compound & space group & case & experimental value & method & remark & calculated band gap [eV] \\
\hline
MnGaSn & I4/mmm & (001) surface, 6.1 Å film & - & HSE & - & 0.00 \\
Zr$_{2}$TaS$_{5}$Te & Cm & - & - & HSE06+D3(BJ) & - & 0.00 \\
Sn$_{2}$PbGe$_{2}$STe$_{4}$ & P1 & - & - & GGA-PBEsol & - & 0.16 \\
ordered Ga$_{0.8}$Al$_{0.2}$Sb & I-4m2 & (1 0 0) slab, 6.5 Å thick film & Ga0.8Al0.2Sb (alloy, F-43m): band gap = 0.94 eV (300 K, cast ingot, p-type 8.6e17 to 2.8e18 cm-3, optical) & r²SCAN & - & 0.26 \\
KAuS$_{3}$ & C2/c & (0 0 1) slab, 10.3 Å thick film & - & HSE & - & 2.86 \\
BaZnIn$_{4}$ & Cmcm & - & - & GGA-PBEsol & - & 0.00 \\
Ga$_{3}$Al$_{2}$SbN$_{3}$As$_{3}$ & P31m & (10-10) slab, 10.3 Å thick film & - & HSEsol & doubtful: the cells may differ in a second way, such as a distortion that only some of them made, so their differences needn't come from the stated change & 1.15 \\
LaCuRhGe$_{2}$ & I-4m2 & (1 0 0) slab, 4.2 Å thick film & - & r²SCAN & - & 0.00 \\
ZrTiMo2Ge2 & Pmn21 & - & - & rVV10 & - & 0.00 \\
WPt$_{3}$ & Pmmn & (1 0 0) slab, 9.1 Å thick film & - & HSE & - & 0.00 \\
MgCd3Zn2S6 & P31m & (10-10) surface, 12.0 Å film & - & EV93 & - & 2.62 \\
Ti$_{2}$VC$_{2}$ & C2/m & (0 0 1) slab, 22.1 Å thick film & - & HSE & - & 0.00 \\